Task: estimate the r2SCAN result for Li2Ti2Ir2GaSi [P-4m2].
Answer: absorption of a small sphere in water (400 to 700 nm) 8.2 μm²/μm³ and absorption of a small sphere in water (700 to 1350 nm) 0.77 μm²/μm³